DFT results

## C18H16N2S4 [P21/c]
r2SCAN+rVV10 results
field gradient Vzz (N): -7.30 ×10²¹ V/m²
field gradient's asymmetry (N): 0.27
quadrupole coupling size (N): 3.61 MHz
highest NQR line (N): 2.95 MHz